Calculated properties

hybrid DFT (HSE06) predicts that zinc cobalt rhodium oxide (ZnCoRhO₄) (space group Imma) (temperature: 300) has a largest eigenvalue of the κ_l tensor at 300 K (HSE06 + BTE) of 55.56 W m⁻¹ K⁻¹, a Tr(κ_L)/3 of the isotope-pure crystal at 300 K from the phonon Boltzmann equation with HSE06 of 55.02 W m⁻¹ K⁻¹, a τ_4ph⁻¹/τ_tot⁻¹ for heat-carrying phonons at T = 300 K (HSE06, Boltzmann equation) of 4.6 %, a thermal-conductivity-weighted median phonon mean free path at 300 K from HSE06 BTE calculations of 203.6 nm, an a-axis lattice thermal conductivity at 300 K (BTE, HSE06) of 52.22 W m⁻¹ K⁻¹ and a HSE06-BTE κ_l ∥ b at 300 K of 55.56 W m⁻¹ K⁻¹.

DFT (r2SCAN) gives gold scandium oxide (AuScO₂) (space group R3̄m) (temperature: 300) a maximum directional lattice thermal conductivity at 300 K from the Boltzmann transport equation with r2SCAN of 21.97 W m⁻¹ K⁻¹, an average LTC at 300 K excluding isotope scattering, from r2SCAN Boltzmann transport calculations of 17.68 W m⁻¹ K⁻¹, a four-phonon scattering fraction for heat-carrying modes at 300 K from the Boltzmann transport equation with r2SCAN of 13.5 %, a mean free path above which phonons carry half of the heat at 300 K (Boltzmann transport, r²SCAN) of 43.3 nm, a phononic thermal conductivity κ_ph parallel to the crystallographic a axis at 300 K from the BTE at the r2SCAN level of 15.53 W m⁻¹ K⁻¹ and a κ_ph(300 K) parallel to b from the Peierls–Boltzmann equation at the r²SCAN level of 15.53 W m⁻¹ K⁻¹.

hybrid DFT (HSE06) gives K3Na2LiAsP17 (space group P1) a calculated direct gap E_g^dir of 2.46 eV, a theoretical density of 2.02 g/cm³ and a formation energy with respect to competing phases of 22 meV atom⁻¹.

hybrid DFT (HSE06) predicts that Lu4SnGe2O12 (space group C2/m) has a V/N of 12 A^3/atom.

DFT (r2SCAN) gives nickel beryllium phosphide (Ni₂Be₂P) (space group P3̄m1) a V/N of 11 A^3/atom.

DFT (r2SCAN) gives ScHfB4 (space group C2/m) a line resistivity at 8 nm linewidth and 300 K (square cross-section, r2SCAN) of 21.8 μΩ-cm.

DFT (r2SCAN) predicts that the (112) face of cobalt nickel germanide (CoNiGe₄) (space group P4/mmm) (non-spin-polarized) has an E_vac − E_F of 4.8 eV.

hybrid DFT (HSE06) gives Ti2PoO6 (space group C2) a V/N of 13 A^3/atom.

DFT (r2SCAN) predicts that the (130) face of scandium niobate (space group I4₁) has a surface formation energy of 1.0 J m-2.

G0W0 from r2SCAN gives WSBr (space group F4̄3m) a hole complexity factor (G0W0) of 1.2, a G0W0 hole effective mass along the lightest direction of 14.73 m_0, a G0W0 hole effective mass along the heaviest direction of 14.73 m_0, an assured hole complexity factor (G0W0) of 1.2 and an assured hole density-of-states effective mass (G0W0) of 16.99 m_0.

DFT (r2SCAN) predicts that zinc metagermanate (space group Pca2₁) has a V/N of 9 A^3/atom.

DFT (r2SCAN) gives cobalt gold aluminum oxide (CoAu₂AlO₄) (space group P3̄m1) a theoretical density of 10.23 g/cm³, a formation energy with respect to competing phases of 5 meV atom⁻¹ and a crystal binding energy relative to isolated atoms of 4.80 eV/atom.

r2SCAN+rVV10 predicts that ordered Sn₃As₃.₅P₀.₅ (space group C2) has a K_0 of 46 GPa.

DFT (r2SCAN) predicts that PdIBr (space group I-4) has a V/N of 31 A^3/atom.

r2SCAN+U gives MgMn(CO₃)₂ (space group R3̄) a K_0 of 115 GPa.

vdW-DF3-opt2 gives Y₄C₂Se (space group R3̄m) a theoretical density of 5.11 g/cm³, a formation energy with respect to competing phases of 19 meV atom⁻¹ and a density of states at the Fermi energy of 0.43 per eV per atom.